Computed values

We ran PBEsol+D3 on the (10-11) surface of MgBe2N2 in P-3m1 (6.8 Å film) and found that its ionization energy is 4.31 eV.
When a (11-20)-oriented PtCsF6 surface in R-3m, no. 166 (8.0 Å slab) is calculated with HSE06, the density of states within about 0.2 eV of the Fermi level is 0.573 states/eV per atom.
When a (110)-oriented film of PbO2 (thickness ~9 Å, S replacing the outermost O atoms) is calculated with r²SCAN, the calculated band gap is 0.87 eV.
When Bi2MgSr2 in Cmc21, no. 36 is calculated with PET-MAD-S 1.6 (machine-learned potential) (remark: without LO-TO splitting), the top optical phonon is 227 cm-1.
We ran HSE06 on a (001)-oriented Bi2In2Au3 surface in C2/m, no. 12 (17.2 Å slab) and found that its calculated band gap is 0.00 eV.
When a (100)-oriented GaPt2CaSi surface in P4/nmm, no. 129 (4.1 Å slab) is calculated with HSE06 (remark: doubtful: it includes the strain energy of another functional's geometry), the surface energy is 1.06 J/m2.
We ran r2SCAN+rVV10 on V_N^0 (site 2 of 7) in InSc5YN7 in R3m, no. 160 (42-site supercell, all Δμ = 0 relative to the elemental phases) and found that its defect formation energy is 4.24 eV.
We ran r2SCAN+D3(BJ) on InPtF6 in C2/m, no. 12 (remark: doubtful: the average over energy may be far from the value at the Fermi level itself, and can even change the other way) and found that its density of states within about 0.2 eV of the Fermi level is 0.629 states/eV per atom.
We ran HSE06 on Sn_Si in NiSiP2 in P3m1, no. 156 (doped with 11.1% tin) (remark: doubtful: the cell isn't fully relaxed) and found that its density of states within about 0.4 eV of the Fermi level is 0.199 states/eV per atom.
We ran HSE06+D3(BJ) on SnTaHf2S8 in P3m1, no. 156 and found that its density of states within about 0.4 eV of the Fermi level is 0.153 states/eV per atom.
We ran HISS on SnZnGe2O7 in C2, no. 5 and found that its calculated widest gap near the Fermi level is 5.434 eV and its calculated gap between filled and empty levels is 5.434 eV.
When AuNiMn4N2 in P-6m2, no. 187 is calculated with PBEsol, the elastic constant C13 is 154.5 GPa, the elastic constant C33 is 332.6 GPa, the elastic constant C44 is 90.62 GPa, the largest spin moment on one atom is 2.223 μB, the Poisson's ratio (Hill average) is 0.317 and the longitudinal speed of sound in a polycrystal is 5.924 km/s.
When Y_Pd^0 (3-fold site) in Pd6Y2P3 in P31m, no. 157 (33-atom host supercell) is calculated with HSE06, the density of states within about 0.4 eV of the Fermi level is 0.348 states/eV per atom.
We ran OFR2 on V_In^0 in InCuNi2 in I-4m2, no. 119 (32-atom host supercell) (remark: doubtful: the average over energy may be far from the value at the Fermi level itself, and can even change the other way) and found that its density of states within about 0.4 eV of the Fermi level is 0.960 states/eV per atom.
We ran PBEsol on RuVNb4 in Cmmm, no. 65 and found that its volume is 16.0 Å³/atom.
When Zn2Mg2CdO5 in C2, no. 5 is calculated with PBEsol, the mean electron mass is 0.22 m_e.
We ran SevenNet-0 (machine-learned potential) on a neutral Pt-on-Y antisite in YPtAuIn in F-43m (32-atom cell, from the pure elements) and found that its defect formation energy is 2.43 eV.
We ran HSE06 on a (010)-oriented WZnO4 surface in P21/c, no. 14 (4.7 Å slab) and found that its calculated smallest direct gap is 4.565 eV.
We ran PBEsol on a (100)-oriented film of Bi2In3Ba2 (approximately 12 Å thick, indexed in the unit cell of the ordered structure) and found that its density of states within about 0.2 eV of the Fermi level is 0.571 states/eV per atom.
We ran LDA on O_i^0 in AgCa2 in I4/mcm, no. 140 (Ag-rich environment, 24 atoms per supercell) (remark: doubtful: it includes the strain energy of another functional's geometry) and found that its defect formation energy is -5.48 eV.
We ran PET-OMat-S (machine-learned potential) on LaInSe2 in Pmc21 and found that its volume is 27.0 Å³/atom.
When the (100) surface of MgPb4Se5 in C2/m (12.2 Å film) is calculated with HSE06, the calculated smallest direct gap is 1.564 eV.
When a (100)-oriented PtK2RbO4 surface in I-4m2, no. 119 (9.5 Å slab) is calculated with PBEsol, the density of states within about 0.2 eV of the Fermi level is 1.497 states/eV per atom.
We ran SevenNet-0 (machine-learned potential) on V_Pb^0 (site 1 of 4) in Pb7S2Se2Te3 in C2/m, no. 12 (42-site supercell, all Δμ = 0 relative to the elemental phases) and found that its defect formation energy is 1.07 eV.